DFT results

* ordered Ba0.8Ca0.2Te in I4/mmm, tetragonal: PBEsol lowest optical-branch frequency at the BZ center (negative for an imaginary mode) 25.18 cm-1, average high-frequency dielectric constant 6.401, long-wavelength index of refraction (isotropic average) 2.530
* Cd2CuGaSe4 in I-4, tetragonal, (110) in-plane biaxial strain of -2.4%: r²SCAN lowest optical-branch frequency at the BZ center (negative for an imaginary mode) 44.90 cm-1
* Au2LaSn2 in I4/mmm, tetragonal: PBEsol lowest optical-branch frequency at the BZ center (negative for an imaginary mode) -42.20 cm-1
* BaCl4Cs2 in I4/mmm, tetragonal: PBEsol+D3 lowest optical-branch frequency at the BZ center (negative for an imaginary mode) -40.39 cm-1